PET-MAD-S 1.6 (machine-learned potential) run on trigonal InGaAlAs3 [P3m1] finished: shear modulus (Hill average) = 33.42 GPa, Young's modulus (Hill average) = 84.96 GPa, elastic constant C11 = 111.7 GPa, elastic constant C12 = 38.73 GPa, elastic constant C13 = 33.12 GPa, elastic constant C33 = 123.9 GPa
MACE-MPA-0 (machine-learned potential) run on rhombohedral Y5Ti3Sb8 [R-3m] finished: shear modulus (Hill average) = 37.01 GPa, Young's modulus (Hill average) = 92.82 GPa, elastic constant C11 = 108.9 GPa, elastic constant C12 = 29.32 GPa, elastic constant C13 = 48.50 GPa, elastic constant C33 = 96.04 GPa